Simulation summary

- P42/nmc-phase ZrO2 whose cation sites are 3.12% Ba and whose O sites are 1.56% vacant, the vacancies compensating the dopant, in-plane cell vectors of the polar phase's (111) plane scaled by -1% biaxial strain, own orientation of lowest energy, one special quasi-random Zr31BaO63 cell: LDA (remark: not checked against measurements) average high-frequency dielectric constant ε_∞ 5.54
- wurtzite ZnO, interstitial Ag, each chemical potential set to the energy per atom of the pure element: r2SCAN with HSE06 band edges (remark: a lower state may be missing; not checked against measurements) formation energy with the Fermi level at midgap 2.97 eV, most stable charge state with the Fermi level at midgap 1 e
- c-BN, Zn substitutional on B, defect charge +1, spin moment 2 μ_B, concentration 1·10²⁰ cm⁻³, RTA solution at T = 300 K, neglecting scattering by free electrons and holes: HSE06 (partly with r2SCAN force constants) + T-matrix and Boltzmann transport (remark: the same calculation in r2SCAN missed its lab check on dopants that give free carriers; the defect's scattering is probably a little low; leaves out scattering by the defect's spin or reorientation; rough, as its spin state depends on the k-points) phonon frequency at 50% thermal conductivity accumulation 11 THz, mean free path below which phonons carry 50% of the heat 90 nm
- β-Si3N4(0001) with 6.0 NH2 and 6.0 NH per nm², etch step (*N)2(*NH)SnF + HF(g) + H2O(g) → (*N)2SnF2···*NH2 + H2O(g) (HF adding across the Sn-N back bond (to *NH), with H2O as the proton's relay; Sn in place of the reacting Si atom), 1.50 nm² cell: r2SCAN+rVV10 Sn-F distance at the transition state (a bond that the reaction forms) 2.41 Å, O-H distance at the transition state (a bond that the reaction forms) 1.23 Å, N-H distance at the transition state (a bond that the reaction forms) 1.39 Å, scissile F–H bond length in the transition structure 1.12 Å, scissile O–H bond length in the transition structure 1.17 Å, lower limit for the imaginary reaction-coordinate frequency of the activated complex 1018 1/cm
- surface site with coordination number 5 on α-AlF3(01-12), reaction Al* + F* + Sn(acac)2(g) → Al(acac)* + SnF(acac)(g) at a top Al atom (originally bonded to 5 F), surface unit cell of 1.92 nm²: HSE06-D3(BJ)//r2SCAN+rVV10 (remark: not checked against measurements) energy of reaction for ligand uptake -1.43 eV
- hydroxylated m-ZrO2(-111) with 4.5 bridging OH/nm², reaction C6H11O* + H* → C6H12O at a full inhibitor layer of 3-hexyne (bound by hexyne + H* → C6H11*; 3.0 per nm²), 1.33 nm² surface unit cell: transition-state theory on r2SCAN+rVV10 (remark: this method missed its lab check on layers' densities and losses; the loss may only thin the layer) log₁₀ of the net reaction rate per surface site (s⁻¹) at 150 °C, side reactions ignored -7.9, log₁₀ of the net reaction rate per surface site (s⁻¹) at 250 °C, side reactions ignored -2.7, log₁₀ of the net reaction rate per surface site (s⁻¹) at 350 °C, side reactions ignored 0.8, log₁₀ of the net reaction rate per surface site (s⁻¹) at 450 °C, side reactions ignored 3.3
- InGaZnO4 (P2/m), Ir on Ga's site, with its cations ordered, in its lowest form at each charge: r2SCAN (remark: not checked against measurements) relaxation volume in charge state 0 6.0 Å^3
- gas-phase dissociative electron attachment e⁻ + CuCp2 → CuCp⁻ + Cp: ωB97M-V//ωB97X-D3(BJ) (remark: not checked against measurements; a structure keeps a stray imaginary mode) thermochemical reaction threshold ΔE(0 K) 1.16 eV
- wurtzite AlN, N vacancy, charge 0, spin 1/2, about Cs symmetry, nucleus: N with 4 Al at 1.88 to 1.90 Å, 4.82 Å from the atom with the most spin, mean of 2 alike: r2SCAN on HSE06 geometries (remark: in a test radical the isotropic part was over 25% off the all-electron value) ¹⁴N Fermi contact hyperfine constant 16.5 MHz, b(¹⁴N) in A∥ = a + 2b 1.65 MHz
- the reaction Si(CH3)3(N(CH3)2)* → Si(CH3)2(N(CH3)2)* + CH3* on W(110): rev-vdW-DF2 (remark: not checked against measurements) reaction energy for separately adsorbed reactants and products -1.56 eV
- [Ga(C2H3O2)(H2O)5]²⁺(aq), octahedral, singlet, ligand bound by 1 carboxyl O; ligand, in any protonation state: acetate: ωB97M-V/SMD//B3LYP-D4 with no outer waters energy of the highest occupied molecular orbital -10.883 eV, LUMO level (possibly a diffuse orbital) 0.236 eV, solvation free energy (continuum model) -949.3 kJ mol⁻¹, magnitude of the dipole moment with the center of mass as origin 11.11 D
- low-cristobalite SiO2 (101) facet terminated by single silanols at 4.9/nm², Ge atom (in GeH2; bonded to 2 H, and to O and Si of the surface) of reacted GeH2 (turned into GeH3O (with OH from the slab, on Si)), areal coverage of 0.61 per square nanometer: r2SCAN ΔSCF on r2SCAN+rVV10 geometries (remark: its lab check passed, but had no case like this; a 3p hole stands in for the 3d one; other products may be lower) Ge 3d5/2 core-electron binding energy (CEBE) from the adsorbate-free substrate's vacuum level on a scale anchored to one measured line 36.38 eV
- phosphosilicate glass with one P to eight Si (modelled as Si32P4O74), reaction P=O + H2O → P(OH)-OH of one molecule with one P=O bond, at one 1.45 Å bond picked as typical, with the attacked P bonded to O at 1.45, O at 1.57, O at 1.57 and O at 1.58 Å, and the double bond's O to 1 P, at the transition state: r2SCAN+rVV10 (remark: the glass is a bond-switching model) net Bader charge of the phosphorus atom under attack 3.72 e, Bader charge of the double-bond O -1.41 e, Bader charge on the O atom of the molecule -1.26 e, QTAIM charge of the transferred H atom 0.64 e
- gas-phase reaction WOI4 → WOI3 + I: RPBE//PBE0-D3(BJ) (remark: not checked against measurements) reaction enthalpy Δ_rH at T = 298 K 110.9 kJ mol⁻¹
- regular Si–O bond near the a-SiO2/a-InGaZnO4 interface (model 2), 2.1 Å into the amorphous SiO2 from interface 1, total charge 0, reaction: Si-O + NH3 → Si-NH2 + H-O: r2SCAN (remark: one path at one site in one model; may include a change elsewhere in the stack; not checked against measurements) E_IS − E(site⁰) − E(NH3, gas) -0.09 eV, TS energy referenced to the separated reactants, neutral site and gas-phase NH3 1.82 eV, formation energy of the final state from the neutral site and gas-phase NH3 0.56 eV
- the reaction Ru(acac)2(CO)2* → Ru(acac)2(CO)* + CO* on Ru(0001) precovered with 7.5 H per nm², 1.59 nm² cell, acac: acetylacetonate: harmonic transition-state theory on RPBE//rev-vdW-DF2 (remark: any barrier to entering the layer is left out; may be too fast, as any rise to the separated fragments isn't counted) log10(reaction probability per collision from the gas) at 300 °C, site blocking by the layer ignored -17.8
- CCCCC* dissociation into CCC* and C2* on the Al/Ir-terminated IrAl(110) surface: optB88-vdW//rev-vdW-DF2 (remark: not checked against measurements) reaction energy for separately adsorbed reactants and products -0.07 eV
- gaseous MoClBr2, name: dibromochloromolybdenum: CCSD(T)//ωB97X-D3(BJ) (remark: not checked against measurements) vertical ionization potential 8.85 eV, first adiabatic ionization energy 8.74 eV, VEA 1.98 eV, adiabatic EA 2.65 eV, first VDE of the corresponding monoanion 3.17 eV
- gas-phase reaction AsMe3 + NH3 → AsMe2(NH2) + CH4: CCSD(T)//PBE0-D3(BJ) (remark: not checked against measurements; the barrier from the reactants' complex may be much higher) enthalpy of activation at 298 K (one step, relative to separated reactants) 263.4 kJ mol⁻¹
- rock-salt MgO, interstitial N (N_i) diffusion, path: the lowest for long-range travel, charge -1: HSE06 (remark: a rival form or path lies close; not checked against measurements) lowest eigenvalue of the saddle-point elastic dipole tensor relative to the orientation-averaged ground state (positive for lattice expansion) -7.2 eV, middle principal value of the elastic dipole difference between the transition state and the orientational average of the ground state, positive for expansion 1.2 eV, max. principal value of the migration dipole tensor, transition state minus orientational average of the ground state (> 0 for expansion) 10.4 eV
- 2H-WSe2 (P63/mmc), C on W's site: r2SCAN+rVV10 with HSE06 band edges charge-state transition level (0/1-) referenced to the VBM 0.70 eV, charge-state transition level (0/1-) under the CBM 0.80 eV, charge-state transition level (1-/2-) referenced to the VBM 1.08 eV, charge-state transition level (1-/2-) under the CBM 0.42 eV
- ZrSi (Cmcm), interstitial O: r2SCAN (remark: not checked against measurements) ΔE_f relative to the most stable O site (Zr-rich limit set by E_f = 0 for a native defect) 2.17 eV, ΔE_f relative to the most stable O site (Si-rich limit set by E_f = 0 for a native defect) 0.00 eV, formation energy relative to the most stable O site, at the midpoint of the chemical potential range 0.22 eV
- gaseous Sb(SH), name: (sulfanyl)antimony: ωB97M-V//ωB97X-D3(BJ) spin multiplicity of the lowest electronic state 3
- sulfur at the coincidence-lattice interface between the (001) faces of Mo and TiN, A = 0.79 nm² per solute, coincidence lattice of 8:9 surface meshes, azimuthal rotation 45°, TiN strained by -0.7% and -0.7%: r2SCAN (remark: not checked against measurements; an idealized interface, with no sites tried inside the TiN) energy change on moving the solute from a substitutional site in bulk Mo to the most stable segregation site -2.79 eV
- Mo (Im-3m), P trapped at a vacancy, P next to 14 Mo, including the vacancy's formation, P taken from PH3 with release of H2: r2SCAN+rVV10 on rescaled r2SCAN geometries (remark: not checked against measurements) solution energy E_sol excluding zero-point energy -0.13 eV, solution energy including r2SCAN zero-point energy -0.34 eV
- rutile TiO2 with 1 Al for Ti and 1 Ta for Ti in 8 formula units, lowest arrangement found, (110) film clamped to the lattice of MoO2, space group Cm: r2SCAN+rVV10 (remark: not checked against measurements; for one orientation of the dopants) maximum oxygen offset with respect to its site in the ideal structure 0.06 Å
- SiO2 on Si(001) (model 3), Si dangling bond (backed by three Si, a centre of the Pb family) with P in place of the Si (charge 0; 0.8 Å into the Si from the interface; nearest its centre are P at 0.0 Å, Si at 2.2 Å and Si at 2.3 Å) in a stack: PBEsol on HSE06 geometries (remark: atoms' shifts narrowly missed their lab check; one small model of the interface) initial-state shift in the 2p binding energy of one silicon atom caused by the defect centered 2.2 Å away 0.25 eV, defect-induced initial-state Si 2p binding-energy shift averaged over 2 atoms 2.3 Å from the defect center 0.33 eV, initial-state shift in the 1s binding energy of one oxygen atom caused by the defect centered 3.0 Å away 0.04 eV, initial-state shift in the 1s binding energy of one oxygen atom caused by the defect centered 3.3 Å away 0.04 eV, initial-state shift in the 2p binding energy of one silicon atom caused by the defect centered 3.6 Å away 0.00 eV, initial-state shift in the 1s binding energy of one oxygen atom caused by the defect centered 3.6 Å away -0.04 eV
- Ca2MgPt2 (Immm), r2SCAN structure, axes a < b < c: PBEsol + Boltzmann transport with a constant mean free path (remark: the same calculation in r2SCAN missed its lab check; a component's sign depends on the scattering that is assumed) ordinary R_H at 295 K (H ∥ a, low-field limit, negative if electron-like) 0.584 ×10⁻¹⁰ m³/C, ordinary low-field Hall coefficient R_H for B ∥ b at 295 K (negative for electrons) -0.664 ×10⁻¹⁰ m³/C, weak-field ordinary Hall constant at 295 K for a c-axis field (positive if hole-like) -0.388 ×10⁻¹⁰ m³/C, direction-averaged initial slope dρ_H/dB of the ordinary Hall resistivity at 295 K (negative if electron-like) -0.156 ×10⁻¹⁰ m³/C
- a shorted capacitor of tetragonal (P4mm) BaTiO3 (001) between Au(001) electrodes, 16 cation planes thick, ending in TiO2 below and BaO above, fcc Au strained to fit the film, abrupt single-domain model, polarized toward the top interface, reached by spontaneous reversal from the opposite polarity: RPBE on r2SCAN+rVV10 geometries (remark: not checked against measurements; sensitive to the k-mesh; a band edge is near the Fermi level in r2SCAN+rVV10, so carriers may spill into the film) normal component of the electric field within the film (negative if directed against the polarisation) 0.4 MV/cm
- rhombohedral Mo6SbS8 (R-3, no. 148), crystal structure from r2SCAN: r2SCAN with spin–orbit coupling specific Sharvin conductance, (0001) plane 0.230 ×10¹⁵ S/m², specific Sharvin conductance, (10-10) plane 0.126 ×10¹⁵ S/m², specific Sharvin conductance, (11-20) plane 0.124 ×10¹⁵ S/m², specific Sharvin conductance, (10-11) plane 0.169 ×10¹⁵ S/m²
- GaN (P63mc, no. 186), ordered alloy with scandium at a site fraction x = 1/4 on the gallium sublattice, wurtzite, charge-neutral Ga3ScN4 supercell, space group P3m1, Sc occupying entire (0001) planes, uniaxial tension along [0001], other stress components relaxed: PBEsol true stress at 15% elongation 29.7 GPa, true stress at 17.5% elongation 28.9 GPa
- gaseous Ba(OH)2, name: dihydroxobarium: ωB97X-D3(BJ) net Hirshfeld charge on the Ba atom 0.94 e, q_Hirshfeld per OH ligand -0.47 e